Simulation summary

formula	symmetry	method	result
ScNiAl2	Cmcm	MS2	density of electronic states g(E) within roughly 0.2 eV on either side of the Fermi level 0.408 states/eV per atom
Sr2Y2NaAgSe6	Amm2	DFT (PBEsol)	me* 0.61 m₀
Li3LaP2	P-3m1	DFT (LDA)	volume 17 Å³ per atom
Ca4ZnCdAs4	Cm	rev-vdW-DF2	computed smallest direct gap 0.953 eV
RbCdP	P4/nmm	DFT (r2SCAN)	formation enthalpy -0.5 eV per atom
Bi2CrAlO6	R3	TM	total magnetic moment per atom 0.3 μB per atom
NbVC	I-42d	PET-MAD-S 1.6 (machine-learned potential)	bulk modulus K 246 GPa
Nb3VGa2C2	P3m1	DFT (PBEsol)	formation enthalpy -0.6 eV per atom